Calculated properties

1. YAgSi in P6̄2m, no. 189: DFT-r2SCAN V/N 20 Å³/atom
2. TlBr in I41/a: r2SCAN+rVV10 calculated bandgap energy 2.9 eV [lab value: TlBr (cubic, Pm-3m): band gap 2.68 eV (298 K)]
3. LiB₃O₄F₂ in P4̄, no. 81: rev-vdW-DF2 V/N 11 Å³/atom
4. AgAl2Cl7 in Cc: DFT-HSE06 calculated bandgap energy 5.0 eV
5. CH₃NH₃GeCl₃ in R3m, no. 160: DFT-r2SCAN net spin moment 0.0 μB per atom
6. Rh9Sb10 in C2/m: DFT-PBE calculated density 9.22 g/cm3, energy above the convex hull of competing phases 34 meV/atom, E_coh 4.56 eV atom⁻¹, Fermi-level density of states 0.50 per eV per atom
7. Sr(N₃)₂ in I4/mcm, no. 140: DFT-r2SCAN V/N 15 Å³/atom
8. LaSbTe in P4/nmm: rev-vdW-DF2 V/N 31 Å³/atom